First-principles data

- AlGaN2 [P3m1], -1% biaxial strain in the (11-20) plane: r²SCAN elastic strain energy 2.870 meV atom⁻¹, average in-plane stress (tensile positive) -4.235 GPa
- Cd2HgS2Se [P3m1], +1.6% biaxial strain in the (0001) plane, other dimensions held: PBE+D3(BJ) min. optical phonon freq. at Γ (imag. as negative) 21.33 cm^-1
- Ga4AlAs5 [R3m]: GGA-PBE average volume per atom 23.7 A^3/atom
- Ag6SiWO8 [R3]: GGA-PBE (remark: doubtful) directionally averaged hole effective mass (harmonic mean) 3.930 mₑ